Calculated properties

molybdenum (110) (clean starting surface, added hydrogen coverage 4.8 nm⁻²), recoil ejection of MoH from the surface, MoH kicked as a unit along the outward surface normal, shared ligands included, 10 Mo-Mo, 1 Mo-H and 2 H-Mo surface bonds, Mo 1.10 Å below the topmost atom, 0.84 nm² supercell, T = 0 K, one 7.958 eV recoil trajectory, fragment taken as the kicked atoms with whatever ligands clung to them, less any lost
functional: r2SCAN molecular dynamics
force pulling the departing fragment back at t = 13.99 fs: 3.06 eV/Å
force pulling the departing fragment back at t = 27.19 fs: 2.11 eV/Å
force pulling the departing fragment back at t = 44.79 fs: 2.70 eV/Å
force pulling the departing fragment back at t = 62.39 fs: 2.37 eV/Å
force pulling the departing fragment back at t = 84.39 fs: 1.90 eV/Å
force pulling the departing fragment back at t = 110.79 fs: 1.33 eV/Å

GeS2 (amorphous), one HCl molecule, at the limiting aperture of a single model cell, centered 2.34 Å from the closest atom of the undeformed glass, with a nearest contact of 2.69 Å from diffusant H to network S
functional: r2SCAN+rVV10
remark: a learned potential made the glass; for the intact gas, which may also react with the glass; the top is approximate, as no saddle converged
distance covered in the barrier-crossing hop: 3.5 angstrom
maximum net host-atom displacement Δr_max for the jump: 1.3 angstrom
ΔE‡ for that one hop from the shallower to the deeper site (coarser settings): 0.37 eV
diffusion barrier of that individual hop from its more stable site, with coarser settings: 0.38 eV

gaseous SnBr2, name: tin dibromide
functional: binary-encounter-Bethe (BEB) theory on G0W0 levels//ωB97X-D3(BJ)
remark: not checked against measurements
electron kinetic energy at the ionisation cross-section peak (E_peak): 55 eV

vapor-phase ligand metathesis of RuHCl3 with SiH4 giving RuH2Cl2 and SiH3Cl
functional: transition-state theory with Eckart tunneling on PW6B95-D3(BJ)//ωB97X-D3(BJ)
remark: not checked against measurements; a ground state's spin is unsure; spin-contaminated; needs a change of spin, so may be far slower; a path in another spin may be far faster
base-10 logarithm of the bimolecular rate constant in cm³ molecule⁻¹ s⁻¹ for the singlet path at 100 °C in the high-pressure limit: -14.8
base-10 logarithm of the bimolecular rate constant in cm³ molecule⁻¹ s⁻¹ for the singlet path at 200 °C in the high-pressure limit: -14.5
base-10 logarithm of the bimolecular rate constant in cm³ molecule⁻¹ s⁻¹ for the singlet path at 300 °C in the high-pressure limit: -14.2
base-10 logarithm of the bimolecular rate constant in cm³ molecule⁻¹ s⁻¹ for the singlet path at 400 °C in the high-pressure limit: -14.0

the gas-phase ligand exchange NbI5 + SiCl4 → NbClI4 + SiCl3I
functional: ωB97X-D3(BJ)
new Nb–Cl bond length in the first product: 2.30 angstrom
first-product Mayer bond order for the newly created Nb–Cl bond: 1.17
Hirshfeld partial charge on the Nb atom of the first product: 0.51 e
length of the new silicon–iodine bond in the second reaction product: 2.39 angstrom
Mayer bond order (MBO) of the newly formed Si–I bond in the second product: 1.24
q(Si) (Hirshfeld, second product): 0.29 e

amorphous In-Ga-Zn oxide (In:Ga:Zn = 2:1:3), In atom (with a share of the trapped electrons; neighbours O at 2.15, 2.24, 2.32 and 2.34 Å; nearest metal In at 3.35 Å; 1.91 Å from the defect) at an O vacancy (charge 0; the missing O was bonded to 3 In and 1 Zn; nearest metals In at 1.9 Å, Zn at 2.3 Å, In at 2.4 Å, In at 2.5 Å and Zn at 2.8 Å)
functional: r2SCAN ΔSCF
remark: not checked against measurements; a learned potential made the glass; it may ionize in a larger cell
ΔBE(In 3d) relative to the In mean in the defect-free film: -0.70 eV

S on O's site near the interface of amorphous HfO2 on monolayer MoS2, 1.4 Å into the amorphous HfO2 from interface 2, at a site bonded to 4 Hf
functional: HSE06+D3(BJ)
remark: one site in one model; includes a wider rearrangement of the stack; not converged with the cell's size; this method missed its lab check
ε(+2/0) − E_VBM (monolayer MoS2): 1.53 eV
(+2/0) CTL below the CBM of monolayer MoS2: 0.59 eV
thermodynamic transition level ε(+2/0) relative to the valence band maximum of amorphous HfO2: 2.44 eV
E_c − E(+2/0), amorphous HfO2: 3.12 eV

NiSi (Pnma), vacancy-mediated Sb diffusion, Si-substitutional, in a pair with V_Si, axes chosen so that c > a > b
functional: r2SCAN
remark: not checked against measurements; an upper bound; activation energies built on it missed their lab check
migration barrier E_m (∥ [010]): 1.51 eV
upper bound on the 3D migration barrier: 1.84 eV
E_saddle,max (solute hops) − E_min (solute–vacancy pair): 0.84 eV

amorphous In-Zn-O with In:Zn = 5:1, O atom (bonded to 4 In; 3.91 Å from the defect) at an O vacancy (charge +2; the missing O was bonded to 3 In and 1 Zn; nearest metals Zn at 2.1 Å, In at 2.4 Å, In at 2.5 Å, In at 2.6 Å and In at 3.1 Å)
functional: HSE06 on r2SCAN geometries
remark: such values missed their lab check; a learned potential made the glass; the sign means little, as η is near 1
¹⁷O quadrupolar coupling constant C_Q: 1.23 MHz

cassiterite (SnO2), S_O, spin state with total moment 0 μB for defect charge +6 and 1 μB for defect charge +5, metastable form of the defect at charge +5
functional: HISS
remark: it has rearranged away from the named sites; one charge is never the lowest (negative U); the same atoms are lower as another defect; an unsure charge correction; one vibration describes it poorly; from an extrapolated curve; such barriers missed their lab check, and real ones can be far lower
Marcus activation energy for electron capture by the defect in charge state +6: 0.18 eV
Marcus activation energy for hole capture by the defect in charge state +5: 0.03 eV

SiO2/Si(001) under 1.5% biaxial compressive strain, added O atom (bonded to 2 Si at 1.62 to 1.65 Å with an angle of 131°; 0.1 Å into the Si from the interface) at interstitial O (charge 0; 0.1 Å into the Si from the interface) in a stack
functional: HSE06 ΔSCF
remark: atoms' shifts narrowly missed their lab check; one small model of the interface; includes this model's interface dipole
oxygen 1s binding energy minus its average over the interior of the amorphous SiO2 lacking the defect: -1.05 eV

amorphous SiO2 with 4.1 OH per nm², reaction O-H* + O-Ni(C5H5)* → (O)2Ni* + CpH (later ligand exchange; following O-H* + NiCp2 → O-Ni(C5H5)* + CpH; the grafted Ni is bonded to one O and one OH of the surface), 1.45 nm² cell
functional: rev-vdW-DF2//r2SCAN+rVV10
remark: not checked against measurements; one patch of a glass that a learned potential made
ΔE_rxn (separated products): 1.78 eV
ΔE_r to the adsorbed product state, prior to desorption: 0.68 eV
E_des of the gaseous product: 1.11 eV

wurtzite GaN (P6_3mc), N_i–N_i, charge +1, C1 symmetry, local vibrational mode: the 2nd highest of 7, shared by the defect's N and N
functional: r2SCAN
E_kin(atom)/E_kin(mode) for the other of the two N atoms in the defect: 0.66
modal KE fraction (N neighbor, 1.40 Å from defect N): 0.18
proportion of the vibrational mode's kinetic energy carried by one atom of the defect's nitrogen pair: 0.14
angle between the c axis and the displacement of the other of the two N atoms in the defect: 49 deg

aqueous reaction CH3C(O)OOH + H16GeO2Si9 (SMILES [OH][Ge]1([OH])[SiH]2[SiH2][SiH]3[SiH2][SiH]([SiH2]2)[SiH2][SiH]1[SiH2]3) → CH3COOH + H16GeO3Si9 (SMILES [OH][Ge]1([OH])[O][SiH]2[SiH2][SiH]3[SiH2][SiH]([SiH2]2)[SiH2][SiH]1[SiH2]3), 1 M undissociated species in pure water, implicit solvent only
functional: ωB97M-V/SMD//B3LYP-D4
remark: checked against only a few measurements
Gibbs free energy of reaction at 25 °C: -434.7 kJ mol⁻¹
electronic energy change of the reaction: -439.5 kJ mol⁻¹

Mg substituting for Ni at the Σ3 (111)[1-10] symmetric tilt grain boundary in CsCl-type NiAl, solute coverage 1.76 atoms/nm²
functional: r2SCAN
remark: not checked against measurements
segregation energy relative to the equivalent site in bulk NiAl (negative if bound), most stable site: -0.32 eV

gas-phase protolysis Ru(Me-amd)2(CO)2 + H2O2 → Ru(Me-amd)(OOH)(CO)2 + HMe-amd, HMe-amd: N,N'-dimethylacetamidine, Me-amd: N,N'-dimethylacetamidinate
functional: transition-state theory with Eckart tunneling on PW6B95-D3(BJ)//ωB97X-D3(BJ)
remark: the same calculation in ωB97M-V missed its lab check on rates
log10 of the high-pressure-limit rate constant (cm³ molecule⁻¹ s⁻¹) at 100 °C: -19.9
log10 of the high-pressure-limit rate constant (cm³ molecule⁻¹ s⁻¹) at 200 °C: -18.8
log10 of the high-pressure-limit rate constant (cm³ molecule⁻¹ s⁻¹) at 300 °C: -18.1
log10 of the high-pressure-limit rate constant (cm³ molecule⁻¹ s⁻¹) at 400 °C: -17.6